## tetragonal WSi2 (I4/mmm), (001) surface, 15.6 Å film
PET-OMAD-S (machine-learned potential) results
surface energy σ: 2.47 J/m^2

## orthorhombic BaCl2, (001) facet, 9.4 Å film
PBEsol+D3 results
remark: doubtful: it includes the strain energy of another functional's geometry
surface energy σ: 0.41 J/m^2

## Ga2NAs (R3m), (11-20) facet, 5.4 Å film
PET-MAD-S 1.6 (machine-learned potential) results
surface energy σ: 0.49 J/m^2

## Ca2NI (R-3m), (11-20) facet, 7.5 Å film
PET-OMat-S+D3(BJ) (machine-learned potential) results
surface energy σ: 0.77 J/m^2

## In2GaAs3 (I-4m2), (100) facet, 8.4 Å film
vdW-DF results
remark: doubtful: it includes the strain energy of another functional's geometry
surface energy σ: 0.49 J/m^2

## LiAgCl2 (R3m), (11-20) facet, 6.0 Å film
CHGNet 0.3.0+D3(BJ) (machine-learned potential) results
surface energy σ: 0.26 J/m^2

## delafossite PdCoO2 (R-3m), (11-20) surface, 4.2 Å film
PET-OMat-S (machine-learned potential) results
surface energy σ: 1.26 J/m^2

## TaNbN2 (Imm2), (100) facet, 7.3 Å film
DFT-LDA results
surface energy σ: 3.51 J/m^2

## ZrLi (P4/nmm), (100) facet, 9.0 Å film
PET-OMAD-S (machine-learned potential) results
surface energy σ: 1.18 J/m^2

## rock-salt BaO (Fm-3m), (110) facet, 9.9 Å film
GGA-PBE results
surface energy σ: 0.81 J/m^2

## In3AlN4 (P3m1), (11-20) facet, 8.6 Å film
GGA-PBE results
remark: doubtful: it includes the strain energy of another functional's geometry
surface energy σ: 1.18 J/m^2

## beta-Co, (111) facet, 12.0 Å film
MACE-MPA-0 (machine-learned potential) results
surface energy σ: 2.26 J/m^2
observed: Co (Fm-3m): mean surface energy = 2.282 J/m² (high temperature, near melting point)

## MgAgAs-type ScAuSn, (110) facet, 9.1 Å film
GGA-PBEsol results
surface energy σ: 1.45 J/m^2

## Hf2PbSi (Pmn2_1), (100) facet, 4.0 Å film
GGA-PBE results
surface energy σ: 1.04 J/m^2

## MoPt2-type VNi2, (001) facet, 18.8 Å film
PET-OMat-S (machine-learned potential) results
surface energy σ: 2.52 J/m^2

## IrCoSi2 (P21), (001) surface, 13.9 Å film
DFT-LDA results
remark: doubtful: it includes the strain energy of another functional's geometry
surface energy σ: 2.10 J/m^2

## Li3Cl2I (I4/mmm), (110) facet, 5.5 Å film
r²SCAN results
surface energy σ: 0.05 J/m^2

## Li5Al4 (P-3m1), (11-20) facet, 4.5 Å film
r²SCAN results
remark: doubtful: it includes the strain energy of another functional's geometry
surface energy σ: 0.74 J/m^2

## InAl2As2Sb (Imm2), (100) facet, 4.2 Å film
PET-OMAD-S (machine-learned potential) results
surface energy σ: 0.54 J/m^2

## NaLaO2 (R-3m), (11-20) facet, 5.4 Å film
PBE+D3(BJ) results
surface energy σ: 1.47 J/m^2

## InAlN2 (R3m), (11-20) facet, 5.0 Å film
GGA-PBEsol results
surface energy σ: 1.71 J/m^2

## ZrSiC2 (R3m), (11-20) facet, 4.9 Å film
GGA-PBE results
remark: doubtful: it includes the strain energy of another functional's geometry
surface energy σ: 1.65 J/m^2

## Cu2GeSe3 (Cc), (010) facet, 11.9 Å film
MACE-MPA-0+D3(BJ) (machine-learned potential) results
surface energy σ: 0.64 J/m^2

## alpha-CdSO4 (Pmn21), (100) surface, 16.4 Å film
r2SCAN+D4 results
remark: doubtful: it includes the strain energy of another functional's geometry
surface energy σ: 0.58 J/m^2

## Se (Pbam), (110) facet, 10.9 Å film
SevenNet-l3i5 (machine-learned potential) results
surface energy σ: 0.03 J/m^2
observed: Se (P3121): mean surface energy = 0.291 J/m² (sessile drop)

## AgAl3 (P-6m2), (11-20) facet, 7.2 Å film
EAM (force field) results
surface energy σ: 1.08 J/m^2

## InScSe3 (P6_3/mmc), (11-20) facet, 8.6 Å film
GGA-PBE results
remark: doubtful: it includes the strain energy of another functional's geometry
surface energy σ: 0.13 J/m^2

## ScMnNi2P2 (Pmc2_1), (010) facet, 20.6 Å film
PET-OMat-S (machine-learned potential) results
surface energy σ: 1.57 J/m^2

## Cu2O (Pn-3m), (111) surface, 9.9 Å film
MACE-MPA-0 (machine-learned potential) results
surface energy σ: 0.78 J/m^2

## Co9Cu (Amm2), (010) facet, 12.5 Å film
MACE-MPA-0 (machine-learned potential) results
surface energy σ: 2.65 J/m^2

## alpha-MoB2, (11-20) facet, 7.6 Å film
DFT-LDA results
remark: doubtful: it includes the strain energy of another functional's geometry
surface energy σ: 2.87 J/m^2

## TiIrSi2 (P2_1/m), (010) facet, 6.0 Å film
GGA-PBEsol results
surface energy σ: 1.65 J/m^2